First-principles data

r²SCAN+rVV10 run on a-InGaZnO4, bare surface, band of the symmetric C-H stretch of CH3 bonded to Ga (one mode per cell) at the reacting site after the step AlMe2* → AlMe* + Me* (earlier: AlMe3 monomer dissociates at its bond to Me), 1.2 nm² cell (remark: such values missed their lab check in r2SCAN+rVV10; one small patch, and a learned potential made the glass; the product may have lower forms) finished: harmonic frequency = 3025 cm⁻¹, Morse estimate of the anharmonic vibrational wave number = 2897 cm⁻¹, harmonic wavenumber ν̃ of the deuterated analogue (D instead of H) = 2169 cm⁻¹
r²SCAN+rVV10 run on α-cristobalite SiO2(101) with 4.9 single silanols per nm², band of the O-H stretch of weakly hydrogen-bonded OH bonded to Si (3 modes per cell) at the reacting site after the step O-SiMe3* + Si2Cl6 → O-Si(SiCl3)Cl2* + SiMe3Cl (earlier: SiMe3(NMe2) binds at O-H and loses NMe2 as HNMe2; SiCl3 = trichlorosilyl), 1.6 nm² cell (remark: such values missed their lab check in r2SCAN+rVV10; the product may have lower forms) finished: intensity-weighted harmonic frequency ΣI_iω_i/ΣI_i = 3755 cm⁻¹, harmonic wavenumber ν̃ of the deuterated analogue (D instead of H) = 2735 cm⁻¹
rev-vdW-DF2 run on bare Rh(111) surface, band of the antisymmetric C-H stretch of CH3 bonded to Al (2 modes per cell) at the reacting site after the step AlMe3 → AlMe2* + Me*, 1.0 nm² cell (remark: such values missed their lab check in r2SCAN+rVV10; the product may have lower forms) finished: intensity-weighted harmonic frequency ΣI_iω_i/ΣI_i = 3014 cm⁻¹
r²SCAN+rVV10 run on otherwise H-saturated Si(111) surface, gain peak (mostly the B-H stretch of BH3 bonded to Si; the lower in wavenumber of 2 such) in the infrared difference spectrum (after less before, reacting groups only, field normal to the surface, 20 cm-1 line width) of the step B2H6(g) → BH3* + BH3(g) (at two neighbouring top atoms (bare Si and bare Si)), 1.2 nm² cell (remark: the product may have lower forms) finished: harmonic frequency = 2235 cm⁻¹